Calculated properties

According to r2SCAN, alpha-Zr (P63/mmc) has a r2SCAN superconducting gap anisotropy on the Fermi surface of 35 %, a clean-limit coherence length (r2SCAN) of 298 nm, a r2SCAN London penetration depth λL in the clean limit of 60 nm, an electron–phonon coupling constant times mean square phonon energy of 113.7 meV² and a r2SCAN logarithmically averaged phonon energy ħω_log of 12.5 meV.
At the strained cells' levels (r2SCAN, without spin-orbit coupling) level, Cd4TeSeS2 (I-42m, No. 121) shows a deformation potential constant E1 for electrons of 3.9 eV.
At the r2SCAN+rVV10 level, Bi4CdSe7 (P-3m1, No. 164) shows a mean atomic volume of 28.0 A^3/atom.
At the r2SCAN, at 300 K with vibrations level, FeCuAl (P4/nmm, No. 129) shows a V(300 K) from r2SCAN with phonon contributions of 12.50 A^3/atom.
At the HSE06 level, Rb2WO4 (C2/m, No. 12) shows a calculated minimum vertical gap between the valence and conduction bands of 6.31 eV and a calculated fundamental gap including spin–orbit effects of 6.17 eV.
At the r2SCAN level, Lu3Fe7Co2 (R-3m) shows a shear elastic modulus of 69 GPa and an E of 175 GPa.
At the r2SCAN level, the LuNi5 (20-21) surface (P6/mmm, No. 191) shows a WF of 4.10 eV.
At the r2SCAN level, the La6ZnSi2 (0 1 1) surface (Immm, No. 71) shows a surface energy of 0.86 J m-2.
At the Boltzmann equation in r2SCAN, with Pt's mass set to 27 level, PtAlO4 (Cmmm, No. 65) (temperature: 300, mass of: Pt, mass: 27.0) (remark: without scattering by electrons; metallic, and in good metals electrons carry most of the heat; the lattice part leaves out scattering by electrons, so may be too high) shows a r2SCAN lattice thermal conductivity κ_lat in the b direction at room temperature from the Boltzmann transport equation with one element's mass altered of 36.96 W/m-K and a phonon thermal conductivity in the c direction at room temperature from the BTE with r2SCAN force constants and one element assigned a different mass of 97.61 W/m-K.
According to r2SCAN, Zr2InC MAX phase has a plasma energy ħω_p (r2SCAN) of 3.84 eV, a 300 K resistivity of 8-nm-wide square nanowires calculated with the r²SCAN functional of 22.0 uOhm cm, a r2SCAN electron-phonon resistivity at 77 K in the Ziman approximation of 2.12 uOhm cm, a Drude mean free time of electrons at room temperature from the r2SCAN functional of 21.3 fs, a r2SCAN phonon-limited TCR at room temperature of 0.392 % per K and a maximum-to-minimum directional resistivity ratio from the r²SCAN functional of 5.57.
At the r2SCAN level, BeSO4 (I-4) shows a ρ of 2.50 g/cm³, an E_hull (compound itself excluded from the hull) of -186 meV atom⁻¹ and a cohesive energy of 4.97 eV per atom. In the lab, BeSO4 (I-4) shows a density of 2.443 g/cm³ (tetragonal).
According to r2SCAN, Sc4HfN4 (I4/m) has a mean atomic volume of 12.8 A^3/atom.
According to HSE06, Ag2O3 (Fdd2, No. 43) has a lattice thermal conductivity κa at room temperature (Boltzmann transport, HSE06 hybrid functional) of 42.55 W/m-K, a lattice thermal conductivity along the b axis at room temperature from the Boltzmann transport equation with HSE06 of 31.46 W/m-K, a BTE-predicted c-direction phonon thermal conductivity κph at room temperature in HSE06 of 16.50 W/m-K, a Λ50 at room temperature (phonon BTE, HSE06) of 113.2 nm, a directionally averaged lattice thermal conductivity κL of the isotopically pure crystal at room temperature from the HSE06 phonon BTE of 30.84 W/m-K and a Γ_4ph/Γ_total of heat-carrying modes (300 K, BTE, HSE06) of 5.1 %.
According to r2SCAN, the (001) surface of Sn2Te5 (C2/m) has a surface energy of 0.14 J m-2.
At the r2SCAN+rVV10 level, AgZn2GaSe2S2 (Cm, No. 8) shows a net spin moment of 0.00 μ_B/atom.
At the r2SCAN+U level, LiMnTiO4 (Imma, No. 74) shows an E_form of -2.64 eV per atom.
At the r2SCAN level, ScZrN2 (P4/mmm, No. 123) shows a mean atomic volume of 11.7 A^3/atom.
At the r2SCAN level, Y4NiAg (F-43m) shows a shear elastic modulus of 25 GPa and an E of 65 GPa.
According to r2SCAN+rVV10, Cd2Zn2TeS3 (C2, No. 5) has a mean atomic volume of 24.0 A^3/atom.
According to r2SCAN, Th2Ga4Al3 (Cmce, No. 64) has a mean atomic volume of 20.0 A^3/atom.
According to r2SCAN+rVV10, GaGeSe (R-3m, No. 166) has a ρ of 5.09 g/cm³, an E_hull (compound itself excluded from the hull) of 8 meV atom⁻¹ and a cohesive energy of 3.71 eV per atom.
At the r2SCAN level, TaRu2 (Pnma) shows a shear elastic modulus of 120 GPa and an E of 314 GPa.
According to G0W0 with spin-orbit coupling, Ag2CdGeTe4 (I-4) has a calculated energy gap of 0.55 eV.
At the Ziman's formula (on r2SCAN's electron-phonon coupling, with PBEsol's spin-orbit correction) level, Ti2Ta2C3 (C2/m, No. 12) shows a temperature coefficient of the phonon-limited resistivity at room temperature of 0.460 % per K.
At the r2SCAN, from the Fermi surface level, Mg2B (R-3m) shows a ⟨ħω_p⟩ of 5.86 eV.
At the phonons at Γ and the response to a field (r2SCAN) level, BaCu2GeSe4 (P3121, No. 152) shows a static dielectric constant used in AMSET of 12.2 and an effective polar-optical-phonon (POP) energy of 19 meV.
According to r2SCAN, PmHg2Te (Cmcm, No. 63) has a bulk resistivity at room temperature of 57.5 uOhm cm.
At the harmonic phonons in HSE06 (as a correction to r2SCAN's) level, Ag3AsS4 (Pmn21, No. 31) shows an average vibrational frequency calculated with the HSE06 hybrid functional of 173 cm⁻¹, a vibrational zero-point energy (ZPE) with the HSE06 hybrid functional of 32.2 meV atom⁻¹, a HSE06 frequency of the lowest cell-doubling zone-boundary mode (imaginary modes shown as negative) of 24 cm⁻¹, a maximum phonon frequency (HSE06) of 420 cm⁻¹ and an average Ag force constant calculated with the HSE06 hybrid functional of 39.7 N/m.
According to HSE06, Hg3BeTe4 (P-43m, No. 215) has a calculated minimum vertical gap between the valence and conduction bands of 0.93 eV.
At the HSEsol level, HgZn3Se4 (Pmn21, No. 31) shows a total (electronic + ionic) dielectric constant of 10.4.
According to r2SCAN, Ho3S4 (Cmmm, No. 65) has a ρ of 6.31 g/cm³, an E_hull (compound itself excluded from the hull) of 10 meV atom⁻¹ and a total DOS at the Fermi energy of 0.22 per eV per atom.
At the r2SCAN level, CeIr2Sn2 (P4/nmm) (remark: the magnetic order is undecided) shows a maximum local magnetic moment of 0.98 μB, a saturation magnetisation μ_0M_s of 0.00 T, a Fermi-level spin polarization magnitude of 0.00 % and an energy by which FM order is favored over the best competing order of -1 meV per magnetic atom.